DFT results

1. tetragonal Mg3Sn5O8 (magnesium tin oxide) (space group P4mm): HSE06 (remark: doubtful: it includes the strain energy of another functional's geometry) enthalpy of formation -1.61 eV atom⁻¹
2. orthorhombic sodium aurate (NaAuO2) (space group Cmcm): r2SCAN+D4 enthalpy of formation -0.86 eV atom⁻¹
3. monoclinic Pd-Au-In compound PdAu3In2 (space group C2/m): BEEF-vdW (remark: doubtful: it includes the strain energy of another functional's geometry) enthalpy of formation -0.12 eV atom⁻¹
4. rhombohedral Li2TiTeO6 (space group R3): PBEsol enthalpy of formation -2.03 eV atom⁻¹
5. orthorhombic barium metavanadate (BaV2O6) (space group C222): HSE06 (remark: doubtful: it includes the strain energy of another functional's geometry) enthalpy of formation -2.75 eV atom⁻¹ [experimental value: formation enthalpy -2282 kJ/mol (298 K)]
6. orthorhombic Pt2B (platinum boride) (space group Fddd): rVV10 (remark: doubtful: it includes the strain energy of another functional's geometry) enthalpy of formation -0.15 eV atom⁻¹
7. orthorhombic AuGaSe2 (gold gallium selenide) (space group Pna21): SevenNet-0+D3(BJ) (machine-learned potential) enthalpy of formation -0.31 eV atom⁻¹
8. HfZrTaS6 (space group Cm), sheet, 1 layer: LDA (remark: doubtful: it includes the strain energy of another functional's geometry) enthalpy of formation -1.51 eV atom⁻¹
9. KSnBr3 (space group Cmcm): PBEsol enthalpy of formation -1.30 eV atom⁻¹
10. Sr4CaBi2O2 (space group P4/mmm): LDA (remark: doubtful: it includes the strain energy of another functional's geometry) enthalpy of formation -1.92 eV atom⁻¹
11. Sb4SeTe5 (space group P2/m): LDA enthalpy of formation -0.14 eV atom⁻¹
12. orthorhombic BeZnSe2 (beryllium zinc selenide) (space group Pmc21): r2SCAN+D3(BJ) enthalpy of formation -0.86 eV atom⁻¹
13. orthorhombic ScAsSe (space group Pnma): r2SCAN+D3(BJ)-ATM enthalpy of formation -1.41 eV atom⁻¹
14. monoclinic AgCuAlGaSe4 (space group Pm): r2SCAN enthalpy of formation -0.61 eV atom⁻¹
15. orthorhombic Lu4CS3 (space group Cmmm): PBEsol enthalpy of formation -1.70 eV atom⁻¹
16. hexagonal ZrCoC (zirconium cobalt carbide) (space group P-62m): r2SCAN enthalpy of formation -0.37 eV atom⁻¹
17. monoclinic Ag2Cr2SnS6 (silver chromium tin sulfide) (space group C2/m): HSE06 (remark: doubtful: it includes the strain energy of another functional's geometry) enthalpy of formation -0.65 eV atom⁻¹
18. orthorhombic In4B4P2Sb5As (space group Fmm2): r2SCAN enthalpy of formation 0.17 eV atom⁻¹
19. orthorhombic ErSeO3Cl (space group Pnma): r2SCAN (remark: doubtful: it includes the strain energy of another functional's geometry) enthalpy of formation -2.27 eV atom⁻¹
20. RuPdPtO6 (space group P312): optB88-vdW enthalpy of formation -0.76 eV atom⁻¹
21. monoclinic Pt-Sn compound Pt5Sn (space group C2/m): r2SCAN+SOC (remark: doubtful: it includes the strain energy of another functional's geometry) enthalpy of formation -0.19 eV atom⁻¹
22. trigonal InMnGaF6 (indium manganese gallium fluoride) (space group P312): HSE06 enthalpy of formation -2.59 eV atom⁻¹
23. rhombohedral Mg-Hf-Sn compound MgHfSn2 (space group R-3m): optB86b-vdW (remark: doubtful: it includes the strain energy of another functional's geometry) enthalpy of formation -0.21 eV atom⁻¹
24. SrGaN (space group P4/nmm): PET-OMAD-S (machine-learned potential) enthalpy of formation -0.68 eV atom⁻¹